Simulation summary

Cd₄S₃Te(010) surface in Cm, 10.6 Å thick film by BLYP → ionisation energy 5.41 eV
Cd₅S₃Te₂(100) surface in Imm2, 8.6 Å thick film by r2SCAN+D3(BJ)-ATM → ionisation energy 5.95 eV